Computed values

[r2SCAN] CrMn4Cu2Al5Si6 in P4mm, tetragonal: magnetic moment = 0.02 μB per atom
[r²SCAN+U] TiNbO4 in Pc, monoclinic: magnetic moment = 0.17 μB per atom
[r2SCAN] Er10Pb4C3 in I4/mmm, tetragonal (remark: 4f moments left out): magnetic moment = 0.00 μB per atom
[r²SCAN+U+rVV10] CaTiCl6 in P321, trigonal: magnetic moment = 0.00 μB per atom